## C [Fd-3m], S on C's site next to interstitial C, charge +2, C1 symmetry
RPBE at r2SCAN's lattice results
smallest bond length r(C–C) in the defect center: 1.308 Å

## Si0.5Ge0.5(100)(2×1) surface with one chlorine atom bonded to each end of every dimer, C atom (bonded to 2 C and N) of intact adsorbed aniline, coverage 0.82 per nm²
r2SCAN+rVV10 results
remark: one random arrangement of the alloy
C-C bond distance: 1.39 Å
d(C–N): 1.46 Å
height h above the top non-H atom of the adsorbate-free slab: 1.1 Å

## α-Al2O3 [R-3c], C on O's site next to C on O's site, charge +1, C1 symmetry
RPBE at r2SCAN's lattice results
C–C bond length at the defect: 1.338 Å